First-principles data

We ran r2SCAN+U on Mo1 O5 P1 (Cc) and found that its rms displacement of O along the a axis at 298 K is 0.099 angstrom, its root-mean-square displacement of oxygen atoms along b at 298 K is 0.092 angstrom and its 298 K rms displacement ⟨u_c²⟩^(1/2) of oxygen atoms is 0.098 angstrom. We ran r2SCAN+rVV10 on AuGaSe2 (P42/m) and found that its 298 K rms displacement ⟨u_c²⟩^(1/2) of gold atoms is 0.148 angstrom, its root-mean-square displacement of gold perpendicular to the c axis at 298 K is 0.167 angstrom, its 298 K rms displacement ⟨u_c²⟩^(1/2) of gallium atoms is 0.118 angstrom, its root-mean-square displacement of gallium perpendicular to the c axis at 298 K is 0.168 angstrom, its 298 K rms displacement ⟨u_c²⟩^(1/2) of selenium atoms is 0.142 angstrom and its root-mean-square displacement of selenium perpendicular to the c axis at 298 K is 0.159 angstrom. We ran r2SCAN+rVV10 on Ba1 Bi2 Ca2 (P-3m1) and found that its 298 K rms displacement ⟨u_c²⟩^(1/2) of barium atoms is 0.115 angstrom, its root-mean-square displacement of barium perpendicular to the c axis at 298 K is 0.122 angstrom, its 298 K rms displacement ⟨u_c²⟩^(1/2) of calcium atoms is 0.123 angstrom, its root-mean-square displacement of calcium perpendicular to the c axis at 298 K is 0.119 angstrom, its 298 K rms displacement ⟨u_c²⟩^(1/2) of bismuth atoms is 0.118 angstrom and its root-mean-square displacement of bismuth perpendicular to the c axis at 298 K is 0.112 angstrom. We ran r2SCAN meta-GGA on Ge1 O6 Sc1 Ta1 (P42nm) and found that its 298 K rms displacement ⟨u_c²⟩^(1/2) of scandium atoms is 0.055 angstrom, its root-mean-square displacement of scandium perpendicular to the c axis at 298 K is 0.071 angstrom, its 298 K rms displacement ⟨u_c²⟩^(1/2) of germanium atoms is 0.050 angstrom, its root-mean-square displacement of germanium perpendicular to the c axis at 298 K is 0.058 angstrom, its 298 K rms displacement ⟨u_c²⟩^(1/2) of tantalum atoms is 0.048 angstrom and its root-mean-square displacement of tantalum perpendicular to the c axis at 298 K is 0.058 angstrom. When Ba1 Sn1 (Cmcm) is calculated with r2SCAN meta-GGA, the rms displacement of Ba along the a axis at 298 K is 0.111 angstrom, the root-mean-square displacement of barium atoms along b at 298 K is 0.119 angstrom, the 298 K rms displacement ⟨u_c²⟩^(1/2) of barium atoms is 0.115 angstrom, the rms displacement of Sn along the a axis at 298 K is 0.119 angstrom, the root-mean-square displacement of tin atoms along b at 298 K is 0.115 angstrom and the 298 K rms displacement ⟨u_c²⟩^(1/2) of tin atoms is 0.106 angstrom. We ran r2SCAN+rVV10 on Ag2 Be1 Sn1 Te4 (I-42m) and found that its 298 K rms displacement ⟨u_c²⟩^(1/2) of tellurium atoms is 0.119 angstrom and its root-mean-square displacement of tellurium perpendicular to the c axis at 298 K is 0.131 angstrom. When Be1 Li1 N1 (P21/c) is calculated with r2SCAN meta-GGA, the rms displacement of N along the a axis at 298 K is 0.079 angstrom, the root-mean-square displacement of nitrogen atoms along b at 298 K is 0.070 angstrom and the 298 K rms displacement ⟨u_c²⟩^(1/2) of nitrogen atoms is 0.061 angstrom. When Al3 Co2 Mn1 (P4/mmm) is calculated with r2SCAN meta-GGA, the 298 K rms displacement ⟨u_c²⟩^(1/2) of manganese atoms is 0.059 angstrom, the root-mean-square displacement of manganese perpendicular to the c axis at 298 K is 0.067 angstrom, the 298 K rms displacement ⟨u_c²⟩^(1/2) of cobalt atoms is 0.063 angstrom, the root-mean-square displacement of cobalt perpendicular to the c axis at 298 K is 0.060 angstrom, the 298 K rms displacement ⟨u_c²⟩^(1/2) of aluminum atoms is 0.064 angstrom and the root-mean-square displacement of aluminum perpendicular to the c axis at 298 K is 0.065 angstrom. We ran r2SCAN+rVV10 on Th(NO3)2(OH)2·2H2O (C2/c) and found that its rms displacement of H along the a axis at 298 K is 0.161 angstrom, its root-mean-square displacement of hydrogen atoms along b at 298 K is 0.179 angstrom, its 298 K rms displacement ⟨u_c²⟩^(1/2) of hydrogen atoms is 0.201 angstrom, its rms displacement of O along the a axis at 298 K is 0.116 angstrom, its root-mean-square displacement of oxygen atoms along b at 298 K is 0.130 angstrom and its 298 K rms displacement ⟨u_c²⟩^(1/2) of oxygen atoms is 0.148 angstrom. We ran r2SCAN meta-GGA on LaSiP3 (P21/c) and found that its rms displacement of La along the a axis at 298 K is 0.083 angstrom, its root-mean-square displacement of lanthanum atoms along b at 298 K is 0.090 angstrom, its 298 K rms displacement ⟨u_c²⟩^(1/2) of lanthanum atoms is 0.092 angstrom, its rms displacement of Si along the a axis at 298 K is 0.086 angstrom, its root-mean-square displacement of silicon atoms along b at 298 K is 0.089 angstrom and its 298 K rms displacement ⟨u_c²⟩^(1/2) of silicon atoms is 0.081 angstrom. When Cl6 Cu1 Sr2 (P21/c) is calculated with r2SCAN+rVV10, the rms displacement of Sr along the a axis at 298 K is 0.133 angstrom, the root-mean-square displacement of strontium atoms along b at 298 K is 0.114 angstrom, the 298 K rms displacement ⟨u_c²⟩^(1/2) of strontium atoms is 0.123 angstrom, the rms displacement of Cu along the a axis at 298 K is 0.128 angstrom, the root-mean-square displacement of copper atoms along b at 298 K is 0.154 angstrom and the 298 K rms displacement ⟨u_c²⟩^(1/2) of copper atoms is 0.112 angstrom. We ran r2SCAN meta-GGA on Ba1 Hf1 O8 P2 (P-3) and found that its 298 K rms displacement ⟨u_c²⟩^(1/2) of barium atoms is 0.090 angstrom, its root-mean-square displacement of barium perpendicular to the c axis at 298 K is 0.122 angstrom, its 298 K rms displacement ⟨u_c²⟩^(1/2) of hafnium atoms is 0.078 angstrom, its root-mean-square displacement of hafnium perpendicular to the c axis at 298 K is 0.069 angstrom, its 298 K rms displacement ⟨u_c²⟩^(1/2) of phosphorus atoms is 0.082 angstrom and its root-mean-square displacement of phosphorus perpendicular to the c axis at 298 K is 0.072 angstrom.